Pd2Cu2Ag3 (Cm), +3% isotropic strain within the (010) plane | vdW-DF3-opt1 | density of states within about 0.2 eV of the Fermi level 0.307 states/eV per atom
Y8ON (C2), +3% isotropic strain within the (010) plane | r2SCAN | density of states within about 0.2 eV of the Fermi level 1.408 states/eV per atom | energy relative to the unstrained cell 8.736 meV/atom | mean in-plane stress, positive in tension 1.471 GPa